Simulation summary

Q: What does r2SCAN + T-matrix and Boltzmann transport give for F on the O site (F_O) in tetragonal rutile SnO2 (charge +1, no free-carrier scattering, 1e20 defects/cm³, averaged over directions) (remark: this method missed its lab check on dopants that give free carriers; the defect's scattering is probably a little low)?
A: The κph at 300 K for a 20 nm phonon-boundary scattering length is 11.3 W/(m K), the κph at 300 K for a 100 nm phonon-boundary scattering length is 21.7 W/(m K) and the κph at 300 K for a 1000 nm phonon-boundary scattering length is 34.3 W/(m K).

Q: What does PBEsol ΔSCF on r2SCAN+rVV10 geometries give for a C atom (in CHCl3MoO2; bonded to H and 2 O) of the adsorbed product of the step O-MoCl4* + HCOOH → O-MoCl3(O2CH)* + HCl (earlier: MoCl5 binds at O-H and loses Cl as HCl) on α-cristobalite SiO2(101) surface with 4.9 single silanol groups per nm² (coverage 0.61 per nm²) (remark: its lab check passed, but had no case like this; the product may have lower forms; less sure, as electrons probably drifted into a level that the hole pulls down)?
A: The C 1s binding energy (referenced to the vacuum level of the adsorbate-free surface, calibrated to one measured line) is 294.58 eV.

Task: estimate the DD-PBE0 on HSE06 geometries result for B on the Si site (B_Si) in HfSiO4 [I41/amd] (charge +1, spin 1, about C2v symmetry) (remark: a lower, rearranged state exists).
Answer: total boron spin population -0.03 electrons, total hafnium spin population -0.03 electrons, total oxygen spin population 2.06 electrons and total silicon spin population 0.00 electrons

Task: estimate the RPBE on rescaled r2SCAN geometries result for a free-standing 0.41 nm thick (110) film of RuSi [Pm-3m] (2 atomic layers).
Answer: g(EF), electronic density of states per atom at the Fermi level 0.729 states/(eV atom)

Task: estimate the ωB97M-V//ωB97X-D3(BJ) result for the gas-phase dissociative ionization e⁻ + BH2(NMe2) → BH(NMe2) + H⁺ + 2 e⁻ (remark: not checked against measurements).
Answer: thermodynamic energy threshold E_thr at 0 K 18.03 eV

Task: estimate the RPBE//rev-vdW-DF2 result for the reaction MoO2(CH3)Br* → MoO2Br* + CH3* on Mo(110) (remark: this method puts whole depositions too far uphill).
Answer: reaction energy at infinite separation of the adsorbed species -0.32 eV

Q: What does r2SCAN+rVV10 in VASP give for BuOH adsorbed on 4H-SiC(0001), with one OH on each top Si atom (coverage 1.02 per nm², intact) (remark: not checked against measurements; an idealized termination)?
A: The binding energy to the surface (negative if bound) is -0.70 eV.

Task: estimate the PBEsol on HSE06 geometries result for the Al vacancy (V_Al) in α-Al2O3 [R-3c] (charge 0, spin 3/2, about C3 symmetry, nucleus: Al with 6 O at 1.86 to 1.97 Å, 3.0 Å from the atom with the most spin, mean of 3 alike) (remark: the ground state is unsure).
Answer: ²⁷Al quadrupolar coupling constant 1.31 MHz and Voronoi spin population of the atom -0.001 electrons